{"formula": "AgLiNb2O6", "sg": "R3", "xc": "optB88-vdW", "remark": "doubtful", "hole mass (harmonic mean over directions) [m_e]": 2.033}
{"formula": "GeTiO3", "sg": "R-3", "case": "-3% biaxial strain in the (0001) plane, other dimensions held", "xc": "rev-vdW-DF2", "hole mass (harmonic mean over directions) [m_e]": 0.563, "energy relative to the unstrained cell [meV/atom]": 21.82, "mean in-plane stress, positive in tension [GPa]": -8.326}
{"formula": "ZnSiN2 (zinc silicon nitride)", "sg": "R3m", "xc": "TPSS", "hole mass (harmonic mean over directions) [m_e]": 0.567}
{"formula": "Sc3C2F", "sg": "P-3m1", "xc": "DFT-r2SCAN", "remark": "doubtful", "hole mass (harmonic mean over directions) [m_e]": 0.892}